Crystal & Symmetry & Case & Method & Result \\
\hline
ScZr$_{4}$Ga & Cmmm & - & HSE12s & density of states within about 0.2 eV of the Fermi level 0.683 states/eV per atom \\
HfZrO & P3m1 & [0001], [1$\bar{1}$00] shear strain component = +2.4% & DFT (PBEsol) & density of states within about 0.2 eV of the Fermi level 0.296 states/eV per atom; mean Fermi velocity 5.133 10⁵ m/s; Drude plasma energy (mean over directions) 4.042 eV; resistivity times mean free path, ρλ (mean over directions) 17.89 10⁻¹⁶ Ω m²; energy relative to the unstrained cell 2.782 meV/atom; shear stress 2.394 GPa \\
TaRuPtCu & Pmmm & - & DFT (PBEsol) & density of states within about 0.2 eV of the Fermi level 0.198 states/eV per atom; mean Fermi velocity 4.961 10⁵ m/s; shear modulus (Hill average) 118.1 GPa; Young's modulus (Hill average) 308.5 GPa; Drude plasma energy (mean over directions) 3.445 eV; resistivity times mean free path, ρλ (mean over directions) 27.34 10⁻¹⁶ Ω m² \\
EuRhGa & P4/nmm & - & LDA+U & density of states within about 0.2 eV of the Fermi level 0.446 states/eV per atom; spin polarisation near the Fermi level 41.08 %; largest spin moment on one atom 6.756 μB \\
Co2NiAl & P4/mmm & - & DFT-LDA & density of states within about 0.2 eV of the Fermi level 1.284 states/eV per atom; mean Fermi velocity 1.905 10⁵ m/s; spin polarisation near the Fermi level -57.97 %; largest spin moment on one atom 1.170 μB \\
RhPdZnAl & P4mm & - & DFT (PBEsol) & density of states within about 0.2 eV of the Fermi level 0.304 states/eV per atom; mean Fermi velocity 5.946 10⁵ m/s \\
gallium arsenide (GaAs) & P4/nmm & - & rVV10 & density of states within about 0.2 eV of the Fermi level 0.280 states/eV per atom; mean Fermi velocity 4.256 10⁵ m/s \\
MoRh$_{3}$Zn$_{2}$ & P4/mmm & - & DFT-LDA & density of states within about 0.2 eV of the Fermi level 0.627 states/eV per atom \\
CoPd$_{8}$ & I4/mmm & - & r2SCAN meta-GGA & density of states within about 0.2 eV of the Fermi level 0.975 states/eV per atom; spin polarisation near the Fermi level -54.67 %; shear modulus (Hill average) 61.71 GPa; Young's modulus (Hill average) 166.1 GPa; elastic constant C11 279.0 GPa; elastic constant C12 108.7 GPa \\
Ba$_{2}$SrZn & P4mm & - & DFT (PBEsol) & density of states within about 0.2 eV of the Fermi level 1.255 states/eV per atom; mean Fermi velocity 3.060 10⁵ m/s; shear modulus (Hill average) 10.19 GPa; Young's modulus (Hill average) 24.54 GPa; elastic constant C11 34.12 GPa; elastic constant C12 4.01 GPa \\
Zn4Pd2GaAl & P-6m2 & - & DFT (PBEsol) & density of states within about 0.2 eV of the Fermi level 0.235 states/eV per atom; shear modulus (Hill average) 43.61 GPa; Young's modulus (Hill average) 116.8 GPa; elastic constant C11 198.5 GPa; elastic constant C12 107.6 GPa; elastic constant C13 74.54 GPa \\
TaNi$_{6}$Cd & P4/mmm & - & BEEF-vdW & density of states within about 0.2 eV of the Fermi level 0.915 states/eV per atom \\